Simulation summary

Q: What does PBEsol give for the band of the symmetric C-H stretch of CH3 bonded to O (one mode per cell) at the reacting site after the step O-H* + Hf(MeCp)2Me(OMe) → O-Hf(MeCp)2(OMe)* + CH4 on α-cristobalite SiO2(101) with 4.9 single silanols per nm² (1.6 nm² cell) (remark: not checked against measurements; the product may have lower forms; rough, from few k-points)?
A: The per-cell infrared absorption intensity summed over x and y in the surface plane is 26 km/mol.

Task: estimate the PBEsol result for the band of the Al-O stretch of OH bonded to two Al (mixed with the motion of the slab's own bonds; 3 modes per cell) at the reacting site after the step O-H* + HfI4 → O-HfI3* + HI on OH-terminated α-Al$_2$O$_3$(0001) with 15.3 bridging OH nm⁻² (1.4 nm² supercell) (remark: not checked against measurements; the product may have lower forms; less sure, as it couples to atoms that were held).
Answer: I$_{IR}$ per cell (E ⊥ surface) 21 km/mol

Task: estimate the PBEsol result for the band of the wag of NH2 bonded to Si (mixed with the motion of the slab's own bonds; Si-N stretch of NH2 bonded to Si; 6 modes per cell) on β-Si$_3$N$_4$(10$\bar{1}$0) with surface densities of 4.5 nm⁻² for NH$_2$ and 4.5 nm⁻² for NH (1.3 nm² supercell) (remark: not checked against measurements; less sure, as it couples to atoms that were held; rough, from few k-points).
Answer: per-cell infrared absorption intensity summed over x and y in the surface plane 2500 km/mol

Q: What does rev-vdW-DF2 give for the band of the antisymmetric stretch of H bonded to B and Si (mixed with the symmetric stretch of H bonded to B and Si; one mode per cell) at the reacting site after the step B2H6(g) → BH3* + BH3(g) (at the two atoms of one dimer (bare Si and bare Si)) on otherwise H-covered Si(001)-2×1 (2.4 nm² cell) (remark: not checked against measurements; the product may have lower forms)?
A: The I$_{IR}$ per cell (E ⊥ surface) is 1.9 km/mol.

Task: estimate the PBEsol result for the band of the antisymmetric N-C stretch of CH3 bonded to N (mixed with the rock of CH3 bonded to N; skeletal bend at Ru bonded to N and 9 Ru; one mode per cell) at the reacting site before the step NMe2* + H* → HNMe2 (earlier: HNMe2 dissociates at a bond to H) on clean Ru(0001) (1.0 nm² supercell) (remark: not checked against measurements).
Answer: I$_{IR}$ per cell (E ⊥ surface) 0.0 km/mol

Q: What does r2SCAN+rVV10 give for the band of the umbrella of CH3 bonded to N (3 modes per cell) at the reacting site after the step N-H* + Hf(NEtMe)4 → N-Hf(NEtMe)3* + HNEtMe on AlN(10$\bar{1}$0) with NH$_2$ and H coadsorbed one per site on all first-layer Al and N atoms respectively (0.9 nm² supercell) (remark: not checked against measurements; noisy force constants; the product may have lower forms)?
A: The I$_{IR}$ per cell (E ⊥ surface) is 0.1 km/mol.

Q: What does PBEsol give for the band of the rock of CH3 bonded to N (the higher in wavenumber of 2 such; 3 modes per cell) at the reacting site after the step O-H* + Hf(NEtMe)4 → O-Hf(NEtMe)3* + HNEtMe on fully passivated Ge(100)-2×1 with one OH on each dimer atom along one side of the row and one H on each along the other (1.3 nm² supercell) (remark: not checked against measurements; the product may have lower forms; rough, from few k-points)?
A: The per-cell infrared absorption intensity summed over x and y in the surface plane is 260 km/mol.

Task: estimate the r2SCAN+rVV10 result for the band of the bend of SiH bonded to two Ge and Si (2 modes per cell) at the reacting site after the step SiH2Cl2(g) → SiHCl2* + H* (at the two atoms of one dimer (bare Si and bare Si)) on clean Si0.5Ge0.5(001)-2×1 (2.5 nm² supercell) (remark: not checked against measurements; this method's intensities are noisy on Si and Ge, and weak ones by twofold or more; the product may have lower forms).
Answer: I$_{IR}$ per cell (E ⊥ surface) 0.7 km/mol

Task: estimate the rev-vdW-DF2 result for the band of the bend of OH bonded to two Hf (the higher in wavenumber of 2 such; one mode per cell) at the reacting site before the step O-H* + SiMe3Cl → O-SiMe3* + HCl on hydroxylated monoclinic HfO$_2$($\bar{1}$11) slab carrying 2.3 bridging and 2.3 terminal OH groups per square nanometer (1.3 nm² supercell) (remark: not checked against measurements).
Answer: I$_{IR}$ per cell (E ⊥ surface) 0.2 km/mol

Q: What does PBEsol give for the band of the antisymmetric Si-C stretch of CH3 bonded to Si (mixed with the rock of CH3 bonded to Si; 2 modes per cell) at the reacting site after the step Si-H* + SiMe3(NMe2) → Si-SiMe3* + HNMe2 on 4H-SiC(0001) with one Si–H bond at every outermost Si atom (1.0 nm² supercell) (remark: not checked against measurements; the product may have lower forms; rough, from few k-points)?
A: The per-cell infrared absorption intensity summed over x and y in the surface plane is 24 km/mol.